Calculations on the S_{O}–Sc_{Hf} complex in monoclinic hafnia (charge 0, spin 1/2, on the O site with 3 Hf at a mean 2.08 Å, about C1 symmetry, nucleus: Hf with 6 O at 2.07 to 2.19 Å and 1 S at 2.44 Å, 2.44 Å from the atom with the most spin) with HSE06 (remark: this charge is never the stable one; the isotropic part lacks core polarization) yield a principal component of A(¹⁷⁷Hf) with the smallest absolute value of -13.8 MHz, a principal component of A(¹⁷⁷Hf) with the second-largest magnitude of -14.1 MHz and a ¹⁷⁷Hf HFC principal value Aii (greatest in magnitude) of -16.0 MHz.